Computed values

With HISS, we obtain for one added water molecule, intact or split into two hydroxyls, in amorphous Ga-Zn oxide (Ga:Zn = 1:1) (remark: a learned potential made the glass; not checked against measurements, and a related check on crystals missed) a standard deviation over sites beside voids of the energy as two hydroxyls minus that as the intact molecule of 0.38 eV.